Calculated properties

1. FeCoP4 in P2/m, B substituting for P (next to 2 Co, 1 Fe and 1 P), 1 in 16: PBEsol density of states within about 0.4 eV of the Fermi level 0.287 states/eV per atom, spin polarisation near the Fermi level -1.02 %, net spin moment of the cell 0.727 μB, largest spin moment on one atom 0.207 μB
2. BaMgAuAg in R3m, neutral magnesium antisite on the gold site (MgAu), 32-atom cell: r²SCAN+SOC density of states within about 0.4 eV of the Fermi level 0.478 states/eV per atom
3. Re₂Al in I4/mmm: r2SCAN density of states within about 0.4 eV of the Fermi level 0.422 states/eV per atom
4. Sr₃Ti₂AlO₉ in P3̄m1, neutral titanium vacancy (VTi), 45-atom cell: HSE06 density of states within about 0.4 eV of the Fermi level 0.460 states/eV per atom
5. Ti₈Ru₆CuAg in Fmm2: r2SCAN density of states within about 0.4 eV of the Fermi level 0.587 states/eV per atom, energy of mixing from Ti4Ru3Cu and Ti4Ru3Ag in the Fmmm structure -0.088 meV/atom
6. Ca₃Mg₃Pd₅AuGa₆ in P31m, far pair: HISS density of states within about 0.4 eV of the Fermi level 0.322 states/eV per atom
7. La₄RuSn in C2/c: PBEsol density of states within about 0.4 eV of the Fermi level 1.019 states/eV per atom
8. Pd6SnBi2 in Cm, Al substituting for Sn, 1 in 4: r2SCAN density of states within about 0.4 eV of the Fermi level 0.381 states/eV per atom
9. In₇N₆As in P1, sulfur-for-nitrogen substitution (SN) (site 3 of 6), 1 in 12: r2SCAN density of states within about 0.4 eV of the Fermi level 0.075 states/eV per atom
10. TaRh2Ga in P4/mmm, neutral Rh vacancy, 32-atom cell: HSE06 density of states within about 0.4 eV of the Fermi level 0.389 states/eV per atom
11. ordered In₀.₅Ga₀.₅Sb in C222: HSE06 density of states within about 0.4 eV of the Fermi level 0.365 states/eV per atom
12. HfPd₆Ag in P4/mmm: PBEsol density of states within about 0.4 eV of the Fermi level 0.800 states/eV per atom
13. YTaGe in I4/mmm: r2SCAN density of states within about 0.4 eV of the Fermi level 0.809 states/eV per atom
14. MgYPd₅As₂ in P4/mmm: PBEsol density of states within about 0.4 eV of the Fermi level 0.324 states/eV per atom, shear modulus (Hill average) 31.76 GPa, Young's modulus (Hill average) 88.29 GPa, elastic constant C11 197.8 GPa, elastic constant C12 64.75 GPa, elastic constant C13 131.1 GPa
15. La₃Ru₂Zn₉ in C2/m: HSE06 density of states within about 0.4 eV of the Fermi level 0.525 states/eV per atom
16. NaHf₃O₆ in Cm: vdW-DF density of states within about 0.4 eV of the Fermi level 0.312 states/eV per atom
17. RuRh2 in P-3m1, neutral H interstitial, 27-atom cell: LDA density of states within about 0.4 eV of the Fermi level 1.084 states/eV per atom
18. TiMo₂TaSe₈ in Pmm2, bismuth-for-molybdenum substitution (BiMo) (site 2 of 2), 1 in 8: r²SCAN+rVV10 density of states within about 0.4 eV of the Fermi level 0.448 states/eV per atom
19. RuCu₂O₅ in C2/m, neutral copper antisite on the ruthenium site (CuRu), 32-atom cell: HSE06 density of states within about 0.4 eV of the Fermi level 0.235 states/eV per atom
20. Zr₃RuRh₂ in P4/mmm, manganese-for-ruthenium substitution (MnRu), 1 in 4: LDA density of states within about 0.4 eV of the Fermi level 0.793 states/eV per atom
21. HfTaGe in I4/mmm, zirconium-for-hafnium substitution (ZrHf), 25% Zr: r2SCAN density of states within about 0.4 eV of the Fermi level 0.433 states/eV per atom
22. HfZrCS in P-6m2, N substituting for C, 1 in 8: r2SCAN density of states within about 0.4 eV of the Fermi level 0.240 states/eV per atom
23. Ni₃Bi₂Se₂ in I2₁3, tellurium-for-selenium substitution (TeSe), 1 in 8: r²SCAN+SOC density of states within about 0.4 eV of the Fermi level 0.413 states/eV per atom
24. Ba₇Al₁₃ in P3̄m1, mercury-for-aluminum substitution (HgAl) (11-fold site), 1 in 26: PBEsol density of states within about 0.4 eV of the Fermi level 0.495 states/eV per atom